Computed values

Q: What does r2SCAN give for monoclinic Ag4Au2Sn [#12]?
A: The worst-axis resistivity scaling figure of merit ρ0 × λ is 22.5 ×10⁻¹⁶ Ω m².

Q: What does r2SCAN give for orthorhombic ScCoIr2B2 [#65]?
A: The ΔHf is -0.6 eV per atom.